First-principles data

- FeAs3O6 (space group Cmc2_1), (100) facet, slab: large: DFT (r2SCAN) adsorption energy of CO by r2SCAN 0.00 eV
- Pd4Mn (space group I4/m), (121) facet, slab: large: DFT (r2SCAN) adsorption energy of CO by r2SCAN -2.00 eV
- TaTi7N8 (space group Fm-3m), (100) facet: DFT (r2SCAN) adsorption energy of CO by r2SCAN -1.246 eV
- Pt2CaGe2 (space group P4/nmm), (100) facet: DFT (r2SCAN) adsorption energy of CO by r2SCAN -1.033 eV
- Al5O8H (space group P6_3mc), (10-10) facet: DFT (r2SCAN) adsorption energy of CO by r2SCAN -0.45 eV, adsorption energy of N2 by r2SCAN -0.12 eV, adsorption energy of CO less that of N2 by r2SCAN -0.33 eV
- Ni3Pt2 (space group Cmmm), (511) surface, slab: large: DFT (r2SCAN) adsorption energy of CO by r2SCAN -1.717 eV
- CsNiAs (space group P4/nmm), (001) surface: DFT (r2SCAN) adsorption energy of CO by r2SCAN -0.48 eV, adsorption energy of C by r2SCAN 4.45 eV, adsorption energy of C less that of CO by r2SCAN 4.93 eV
- GaCo2Ge2 (space group P-3m1): DFT (r2SCAN) (remark: −1.92 eV on another face) adsorption energy of CO by r2SCAN -1.31 eV
- Ti4O (space group Pmmm), (100) surface: DFT (r2SCAN) adsorption energy of CO by r2SCAN -4.034 eV
- HfZrC2 (space group P4/mmm): DFT (r2SCAN) adsorption energy of CO by r2SCAN -1.55 eV
- Hf8C7 (space group Fm-3m), (100) surface, slab: large: DFT (r2SCAN) adsorption energy of CO by r2SCAN -3.384 eV
- V4AgO10 (space group Cm), (001) facet, slab: large: DFT (r2SCAN) adsorption energy of CO by r2SCAN -0.093 eV